Within r²SCAN+D4, telluronevskite (Bi3TeSe2) (metal: Al, role: anode) is found to have an average discharge voltage to a 0.05 V cutoff vs. Al metal of 0.39 V, a capacity for aluminum uptake on discharge to 0.05 V of 176 mAh/g and a relative volume change upon reaction with aluminum down to 0.05 V of 30 %.
triclinic Ga7AlO12 (P-1, triclinic) (metal: Al, role: anode) was studied in DFT-HSE06, where its average discharge voltage to a 0.05 V cutoff vs. Al metal equals 1.00 V, its capacity for aluminum uptake on discharge to 0.05 V equals 796 mAh/g and its relative volume change upon reaction with aluminum down to 0.05 V equals 48 %.